[r²SCAN] GdRh2Si2 [I4/mmm]: interband ε2 (0.5 eV) = 85, interband ε2 (0.75 eV) = 50, interband ε2 (1 eV) = 39, interband ε2 (1.25 eV) = 27, interband ε2 (1.5 eV) = 21, interband ε2 (2 eV) = 16
[r²SCAN] ZrFeSi2 [Cmce]: nearest neighbours (Fe–Si) = 2.33 Å, nearest neighbours (Si–Si) = 2.35 Å, nearest neighbours (Zr–Si) = 2.72 Å
[r²SCAN] TaCoNiRh [Pmmm]: bulk modulus = 252 GPa
[r²SCAN+rVV10] BiSeCl [Pnma]: mean electron effective mass = 0.52 m_e